DFT results

Within r²SCAN, cubic ZnCd2 [#225] is found to have a relative energy of the rutile form of 191 meV per atom. Within r²SCAN, PdIn2 [Fm-3m] is found to have a relative energy of the rutile form of 180 meV per atom.